DFT results

r²SCAN+rVV10 gives cubic SrTaO₃ a G-modulus of 89 GPa and an E-modulus of 234 GPa. r2SCAN gives Cu₁₇AlP₉ (space group I4̄m2) a G-modulus of 41 GPa and an E-modulus of 111 GPa. r2SCAN gives Hf₁₉Os₂₅Ga₁₁ (space group I4) a G-modulus of 130 GPa and an E-modulus of 328 GPa. r²SCAN+rVV10 gives strontium triarsenide (SrAs₃) (space group C2/m) a G-modulus of 27 GPa and an E-modulus of 68 GPa. r2SCAN predicts that La4Ni3Pt (space group Pmm2) has a G-modulus of 15 GPa and an E-modulus of 41 GPa. r2SCAN gives CaGdLuO₄ (space group Pnma) a G-modulus of 71 GPa and an E-modulus of 182 GPa. In the lab, K2Si2O5 (amorphous) shows a shear modulus of 18 GPa and a Young's modulus of 48.9 GPa. r2SCAN predicts that K2Si2O5 (space group I4/m) has a G-modulus of 23 GPa and an E-modulus of 56 GPa. r2SCAN gives Hf7SnO16 (space group P1) a G-modulus of 95 GPa and an E-modulus of 248 GPa. r²SCAN+rVV10 predicts that zinc(II) iodide (ZnI₂) (space group P1) has a G-modulus of 9 GPa and an E-modulus of 23 GPa. r²SCAN+rVV10 predicts that KCo₄Ga₅ (space group P4/nmm) has a G-modulus of 18 GPa and an E-modulus of 46 GPa. Measurements on SnS (Pnma) find a shear modulus of 14.5 GPa (ultrasonic pulse echo) and a Young's modulus of 39.6 GPa (ultrasonic pulse echo). r2SCAN gives α-SnS (space group Pnma) a G-modulus of 18 GPa and an E-modulus of 44 GPa. r2SCAN predicts that MgNi₄In (space group F4̄3m) has a G-modulus of 57 GPa and an E-modulus of 152 GPa. r2SCAN predicts that hafnium diarsenide (HfAs₂) (space group Pnma) has a G-modulus of 80 GPa and an E-modulus of 197 GPa. r²SCAN+rVV10 gives tristrontium diarsenate (Sr₃(AsO₄)₂) (space group R3̄m) a G-modulus of 48 GPa and an E-modulus of 124 GPa. r2SCAN gives CdIn₂GeN₄ (space group I4̄) a G-modulus of 63 GPa and an E-modulus of 166 GPa. r2SCAN predicts that HgMnTeO₆ (space group P3̄1c) has a G-modulus of 36 GPa and an E-modulus of 100 GPa. r²SCAN+rVV10 predicts that CdIn₄P₄S (space group R3m) has a G-modulus of 30 GPa and an E-modulus of 78 GPa. r2SCAN gives ordered Rb₀.₄Na₀.₆LuO₂ (space group R3̄m) a G-modulus of 53 GPa and an E-modulus of 134 GPa. r²SCAN+rVV10 predicts that HgIn2O4 (space group Fd-3m) has a G-modulus of 39 GPa and an E-modulus of 108 GPa. r2SCAN gives LiMgAlP₂ (space group P2₁/c) a G-modulus of 21 GPa and an E-modulus of 54 GPa. PBEsol predicts that Ni₂SbTe (space group P6̄m2) has a G-modulus of 50 GPa and an E-modulus of 131 GPa. r2SCAN gives Y₁₂Co₃₅GaB₂₄ (space group Cmmm) a G-modulus of 137 GPa and an E-modulus of 335 GPa. r2SCAN gives LiBiW₂O₈ (space group P2/c) a G-modulus of 36 GPa and an E-modulus of 95 GPa. r2SCAN predicts that Rb2TiO3 (space group C2/c) has a G-modulus of 7 GPa and an E-modulus of 19 GPa. r2SCAN gives Hf₆O₁₁S (space group P2₁/c) a G-modulus of 93 GPa and an E-modulus of 241 GPa. r²SCAN+D4 gives ordered Ta₃Se₀.₅S₀.₅ (space group P4mm) a G-modulus of 55 GPa and an E-modulus of 137 GPa. r2SCAN gives Rh2TiAl (space group I4/mmm) a G-modulus of 99 GPa and an E-modulus of 257 GPa. r²SCAN+rVV10 predicts that MoHg8P15 (space group Cm) has a G-modulus of 14 GPa and an E-modulus of 38 GPa. r2SCAN gives CaLaCu₄ (space group C2/m) a G-modulus of 18 GPa and an E-modulus of 50 GPa. r2SCAN gives Sc6Ge2CSe3 (space group C2/m) a G-modulus of 57 GPa and an E-modulus of 140 GPa. r²SCAN+U+rVV10 predicts that NaGdTi₁₆Ge₁₄O₄₈ (space group R3) has a G-modulus of 31 GPa and an E-modulus of 79 GPa. r²SCAN+U predicts that CsBa14GdNi16O32 (space group Pm) has a G-modulus of 27 GPa and an E-modulus of 72 GPa.